First-principles data

We ran DFT-r2SCAN on a neutral rubidium vacancy (10-fold site) in RbSO2H (C2/m, #12) (supercell size: 40 atoms, reference: pure elements) and found that its defect formation enthalpy ΔHf is 4.90 eV. When Nb4N5 (110) (I4/m, #87) (9.7 Å thick film) is calculated with r2SCAN+SOC (remark: doubtful: it includes the strain energy of another functional's geometry), the surface energy is 2.33 J m⁻². When Ca4Al6O13 (I-43m) is calculated with DD-RSH-CAM, the computed widest DOS gap near the Fermi level EF is 7.750 eV and the computed energy gap between occupied and unoccupied states is 7.750 eV. We ran DFT-r2SCAN on a neutral hafnium vacancy (site 1 of 2) in Hf4ZrTiN6 (P3, #143) (supercell size: 36 atoms, reference: pure elements) and found that its defect formation enthalpy ΔHf is 3.52 eV. We ran SevenNet-0 (machine-learned potential) on Pb3Sn2Se2Te3 (C2/m, #12) and found that its V/N is 32.3 A^3/atom. When LaNiGeN (P4/nmm, #129) is calculated with DFT-r2SCAN, the a-axis length is 3.852 angstrom, the c is 8.638 angstrom, the density is 7.364 g/cc, the average nearest-neighbor distance is 2.149 angstrom and the separation of the closest pair of atoms is 1.922 angstrom. When NaAg2TlSe2 (P-3m1) is calculated with SevenNet-0 (machine-learned potential), the bulk modulus K is 28 GPa. When Pt3AgCu8 (C2/m) is calculated with PET-OMat-S (machine-learned potential), the V/N is 13.3 A^3/atom. We ran DFT-PBEsol on Ti8Al7Ge (Immm, #71) (two dopants in close proximity) and found that its electronic density of states near the Fermi level (within about 0.4 eV) is 0.824 states/eV per atom and its pair binding energy (negative = bound) is 0.053 eV. When Ag4Hg2Ge2Te3SSe4 (P1, #1) is calculated with DFT-PBEsol, the average bond length from Te to its 4 closest atoms is 2.717 angstrom. When selenium incorporated on the oxygen sublattice (6-fold site) in Ca2Ga2O5 (Ima2, #46) (1 out of 20) is calculated with DD-r2SCANH, the computed widest DOS gap near the Fermi level EF is 4.519 eV and the computed energy gap between occupied and unoccupied states is 4.519 eV. Experiment gives undoped Ca2SnO4 (Pbam) a band gap of 5.05 eV. When sodium incorporated on the tin sublattice in calcium orthostannate (Ca2SnO4) (Pbam, #55) (1 out of 4) is calculated with DD-RSH-CAM, the computed widest DOS gap near the Fermi level EF is 1.664 eV, the computed energy gap between occupied and unoccupied states is 1.137 eV, the net magnetic moment of the simulation cell (spin only) is 3 Bohr magnetons and the max. atomic spin moment ms is 0.877 Bohr magnetons. When LaYSeS (R3m) is calculated with DFT-HSE06, the electronic density of states near the Fermi level (within about 0.4 eV) is 0.348 states/eV per atom. When the (001) surface of SrPtIn (P213) (7.0 Å film) is calculated with HISS, the electronic density of states near the Fermi level (within about 0.2 eV) is 0.371 states/eV per atom. We ran DFT-r2SCAN on Ru2CuAl3 (001) (Pmma, #51) (12.6 Å thick film) and found that its electronic density of states near the Fermi level (within about 0.2 eV) is 0.590 states/eV per atom. We ran DFT-r2SCAN on chlorine incorporated on the oxygen sublattice (site 1 of 2) in FrRbO4 (C2/m, #12) (1 out of 16) and found that its a-axis length is 8.118 angstrom, its unit cell dimension b is 4.356 angstrom, its c is 8.593 angstrom, its ⟨dNN⟩ at the dopant site is 1.654 angstrom and its atomic volume change ΔΩ/Ω0 is 4.677 %. When MnNi2Ga3 (110) (P4/mmm, #123) (5.8 Å thick film) is calculated with PET-OMat-S (machine-learned potential), the surface energy is 1.18 J m⁻². We ran PBEsol+U on MgCu2SiS2Se2 (110) (Fmm2, #42) (13.8 Å thick film) (remark: doubtful: it includes the strain energy of another functional's geometry) and found that its surface energy is 0.68 J m⁻². When XA-type Fe2CoSi (110) (3.9 Å thick film) is calculated with HISS, the electronic density of states near the Fermi level (within about 0.2 eV) is 0.175 states/eV per atom, the spin polarisation of the electronic states near the Fermi level is 27.26 % and the max. atomic spin moment ms is 3.300 Bohr magnetons. When the (100) surface of SrRuGe3 (I4mm) (13.3 Å film) is calculated with r2SCAN+SOC, the surface energy is 0.93 J m⁻². We ran DFT-PBEsol on ruthenium monoboride (RuB) (Immm, #71) and found that its electronic density of states near the Fermi level (within about 0.4 eV) is 0.319 states/eV per atom. When YTeO (Cmce, #64) is calculated with DFT-PBEsol, the electronic density of states near the Fermi level (within about 0.4 eV) is 0.218 states/eV per atom. When a neutral bismuth antisite on the palladium site (site 5 of 5) in Pd14AuBi (P4/mmm, #123) (32 atoms per supercell) is calculated with N12, the electronic density of states near the Fermi level (within about 0.4 eV) is 1.194 states/eV per atom. We ran vdW-DF-cx on Ba3RhC3N3 (0001) (P6_3/m, #176) (5.7 Å thick film) and found that its VBM depth below vacuum is 1.29 eV. When a neutral germanium vacancy in Ag3GeS4 (I-42m, #121) (32 atoms per supercell) is calculated with DFT-r2SCAN, the electronic density of states near the Fermi level (within about 0.4 eV) is 0.623 states/eV per atom. When neutral interstitial tungsten in W2S3Se (Pc, #7) (supercell size: 48 atoms, reference: pure elements) is calculated with r2SCAN+D3(BJ)-ATM, the defect formation enthalpy ΔHf is 5.12 eV. When PrFeSi (P4/nmm) is calculated with DFT-PBEsol, the electronic density of states near the Fermi level (within about 0.2 eV) is 2.288 states/eV per atom, the spin polarisation of the electronic states near the Fermi level is 63.26 % and the max. atomic spin moment ms is 1.905 Bohr magnetons. When a neutral silicon vacancy (site 7 of 7) in Si11C (Pmm2, #25) (48 atoms per supercell) is calculated with DFT-r2SCAN (remark: doubtful: the moment doesn't fit the electron count, so bands are partly filled on this k-mesh), the computed energy gap between occupied and unoccupied states is 0.000 eV. We ran DFT-PBEsol on MgTl2SiTe4 (100) (I-42m, #121) (12.5 Å thick film) and found that its computed Eg^dir is 0.792 eV. We ran DFT-HSE06 on neutral interstitial yttrium in Y2Au2In (P4/mbm, #127) (supercell size: 30 atoms, reference: pure elements) (remark: doubtful: it includes the strain energy of another functional's geometry) and found that its defect formation enthalpy ΔHf is 1.27 eV. When copper incorporated on the silver sublattice in AuAgF6 (P312, #149) (1 out of 6) is calculated with DFT-r2SCAN, the substitutional energy is -0.77 eV. When MgHgTeSe (Pm, #6) is calculated with DFT-PBEsol, the harmonic mean of the directional hole effective masses is 0.447 m₀, the polycrystalline shear modulus in the Voigt-Reuss-Hill approximation is 13.32 GPa, the aggregate Young's modulus Y (VRH) is 36.21 GPa, the maximum zone-centre phonon frequency ω_max of the modelled cell is 271.4 cm^-1, the alloy formation enthalpy from the Pmn21 parent compounds MgHgTe2 and MgHgSe2 is 12.88 meV/atom and the isotropic Poisson ratio (VRH) is 0.359.